Simulation summary

| formula | case | theory | remark | result |
|---|---|---|---|---|
| amorphous Ga₂O₃ | Ga atom (bonded to 4 O; 3.59 Å from the defect) at an O vacancy holding two H (charge +2; as one H on metal and a hydroxyl; the missing O was bonded to 3 Ga; nearest metals Ga at 1.7 Å, Ga at 2.1 Å, Ga at 2.9 Å, Ga at 3.3 Å and Ga at 3.4 Å) | LAK on r2SCAN geometries | such values missed their lab check; a learned potential made the glass | C_Q (e²qQ/h) of ⁷¹Ga -12.1 MHz |
| amorphous phase of In-Ga-Zn-O with 2:3:1 cation stoichiometry | Ga atom (bonded to 4 O at 1.79 to 1.88 Å), non-defective cell, melt-quench realization 7 | r2SCAN with semicore states | such values missed their lab check; a learned potential made the glass | C_Q (e²qQ/h) of ⁷¹Ga -18.6 MHz |
| amorphous phase of In-Ga-Zn-O with 1:4:1 cation stoichiometry | Ga atom (bonded to 4 O at 1.84 to 1.89 Å), non-defective cell, melt-quench realization 8 | LAK on r2SCAN geometries | such values missed their lab check; a learned potential made the glass | C_Q (e²qQ/h) of ⁷¹Ga -17.5 MHz |
| amorphous Ga-Zn-O with Ga:Zn = 1:2 | Ga atom (with a share of the trapped electrons; neighbours O at 1.89, 1.90 and 1.97 Å; nearest metal Zn at 2.47 Å; 3.17 Å from the defect) at interstitial H (charge -1; as a hydroxyl; nearest metals Zn at 2.5 Å, Ga at 2.5 Å, Zn at 2.6 Å, Zn at 2.7 Å and Zn at 3.0 Å) | LAK on r2SCAN geometries | such values missed their lab check; a learned potential made the glass; metals trap two of the electrons, and in HSE06 such forms are almost never as stable as charge +1; includes a lasting rearrangement of the glass | C_Q (e²qQ/h) of ⁷¹Ga -22.9 MHz; EFG asymmetry parameter η 0.37 |
| amorphous In-Ga-O with In:Ga = 1:1 | Ga atom (bonded to 4 O; 2.84 Å from the defect) at interstitial H (charge -1; as H on metal; nearest metals In at 1.7 Å, Ga at 2.7 Å, In at 2.8 Å, Ga at 2.8 Å and Ga at 3.4 Å) | HSE06 on r2SCAN geometries | such values missed their lab check; a learned potential made the glass; usually not the lowest form at this charge | C_Q (e²qQ/h) of ⁷¹Ga -13.2 MHz |
| amorphous Ga-Zn-O with Ga:Zn = 2:1 | Ga atom (bonded to 4 O at 1.83 to 1.87 Å) (the highest in coupling of 3 such), non-defective cell, melt-quench realization 6 | LAK on r2SCAN geometries | such values missed their lab check; a learned potential made the glass | C_Q (e²qQ/h) of ⁷¹Ga 7.3 MHz |
| amorphous phase of In-Ga-Zn-O with 3:2:1 cation stoichiometry | Ga atom (bonded to 4 O; 3.73 Å from the defect) at an O vacancy holding one H (charge +1; as H on metal; the missing O was bonded to 1 In, 1 Ga and 2 Zn; nearest metals Ga at 1.9 Å, Zn at 2.3 Å, In at 2.5 Å, Zn at 2.6 Å and Ga at 3.2 Å) | r²SCAN | such values missed their lab check; a learned potential made the glass; includes a lasting rearrangement of the glass | C_Q (e²qQ/h) of ⁷¹Ga -22.2 MHz; EFG asymmetry parameter η 0.41 |
| amorphous phase of In-Ga-Zn-O with 1:2:1 cation stoichiometry | Ga atom (bonded to 4 O; 2.78 Å from the defect) at an O vacancy holding two H (charge +2; as one H on metal and a hydroxyl; the missing O was bonded to 2 Ga and 1 Zn; nearest metals Ga at 1.6 Å, Zn at 2.7 Å, Ga at 2.8 Å, Ga at 2.8 Å and Ga at 3.1 Å) | LAK on r2SCAN geometries | such values missed their lab check; a learned potential made the glass | C_Q (e²qQ/h) of ⁷¹Ga -10.0 MHz |
| amorphous In-Ga oxide (In:Ga = 3:1) | Ga atom (bonded to 4 O; 3.53 Å from the defect) at an O vacancy (charge 0; the missing O was bonded to 2 In and 1 Ga; nearest metals In at 1.6 Å, Ga at 1.6 Å, In at 2.3 Å, In at 3.2 Å and Ga at 3.5 Å) | LAK on r2SCAN geometries | such values missed their lab check; a learned potential made the glass; the sign means little, as η is near 1 | C_Q (e²qQ/h) of ⁷¹Ga 10.6 MHz |
| amorphous In-Ga oxide (In:Ga = 1:2) | Ga atom (neighbours O at 1.85, 1.94, 2.05 and 2.05 Å; H at 1.72 Å; nearest metal Ga at 2.96 Å; 1.72 Å from the defect) at an O vacancy holding one H (charge +1; as H on metal; the missing O was bonded to 1 In and 2 Ga; nearest metals Ga at 1.9 Å, In at 2.3 Å, Ga at 2.5 Å, Ga at 2.8 Å and Ga at 3.5 Å) | r²SCAN | such values missed their lab check; a learned potential made the glass | C_Q (e²qQ/h) of ⁷¹Ga 21.6 MHz; EFG asymmetry parameter η 0.62 |
| amorphous In-Ga-Zn oxide (In:Ga:Zn = 1:3:6) | Ga atom (bonded to 5 O; to 4 O without the defect; 3.46 Å from the defect) at interstitial H (charge -1; as H on metal; nearest metals Zn at 1.7 Å, Zn at 1.9 Å, Zn at 2.0 Å, Zn at 3.1 Å and Zn at 3.4 Å) | LAK on r2SCAN geometries | such values missed their lab check; a learned potential made the glass; usually not the lowest form at this charge; includes a lasting rearrangement of the glass | C_Q (e²qQ/h) of ⁷¹Ga -14.3 MHz |
| amorphous In-Ga-O with In:Ga = 1:5 | Ga atom (bonded to 4 O at 1.80 to 1.86 Å), non-defective cell, melt-quench realization 5 | r2SCAN with semicore states | such values missed their lab check; a learned potential made the glass | C_Q (e²qQ/h) of ⁷¹Ga 11.5 MHz |
| amorphous phase of In-Ga-Zn-O with 10:1:1 cation stoichiometry | Ga atom (with a share of the trapped electrons; neighbours O at 1.91, 1.92 and 1.96 Å; nearest metal In at 2.80 Å; 1.59 Å from the defect) at an O vacancy with one H 3.3 Å away (charge -1; as H on metal; the missing O was bonded to 2 Ga and 1 Zn; the metals nearest to the vacant site are Ga at 1.6 Å, In at 2.0 Å, Ga at 2.2 Å, Zn at 3.3 Å and In at 3.7 Å) | LAK on r2SCAN geometries | such values missed their lab check; a learned potential made the glass; it may ionize in a larger cell; metals trap two of the electrons, and in HSE06 such forms are almost never as stable as charge +1; includes a lasting rearrangement of the glass | C_Q (e²qQ/h) of ⁷¹Ga -19.6 MHz; EFG asymmetry parameter η 0.76 |
| amorphous In-Ga-Zn oxide (In:Ga:Zn = 1:1:2) | Ga atom (neighbours O at 1.82, 1.85 and 1.87 Å; H at 1.65 Å; nearest metal Ga at 3.00 Å; 1.65 Å from the defect) at an O vacancy holding two H (charge +2; as one H on metal and a hydroxyl; the missing O was bonded to 1 Ga and 2 Zn; nearest metals Ga at 1.9 Å, Zn at 2.0 Å, Zn at 2.5 Å, Ga at 3.3 Å and Zn at 3.4 Å) | LAK on r2SCAN geometries | such values missed their lab check; a learned potential made the glass | C_Q (e²qQ/h) of ⁷¹Ga -9.3 MHz; EFG asymmetry parameter η 0.38 |
| amorphous phase of In-Ga-Zn-O with 2:1:2 cation stoichiometry | Ga atom (bonded to 4 O and 1 H; to 4 O without the defect; 2.03 Å from the defect) at interstitial H (charge -1; as H on metal; nearest metals Zn at 1.7 Å, Ga at 2.0 Å, Zn at 2.0 Å, Ga at 3.1 Å and Zn at 3.2 Å) | LAK on r2SCAN geometries | such values missed their lab check; a learned potential made the glass; usually not the lowest form at this charge | C_Q (e²qQ/h) of ⁷¹Ga -23.7 MHz |
| melt-quenched amorphous InGaZnO₄ (quench rate 3 K/ps) | Ga atom (bonded to 4 O; 3.65 Å from the defect) at an O vacancy (charge +2; the missing O was bonded to 2 In and 1 Ga; nearest metals Ga at 2.3 Å, In at 2.5 Å, Zn at 2.6 Å, In at 2.9 Å and Zn at 3.2 Å) | HSE06 on r2SCAN geometries | such values missed their lab check; a learned potential made the glass; includes a lasting rearrangement of the glass | C_Q (e²qQ/h) of ⁷¹Ga 13.5 MHz |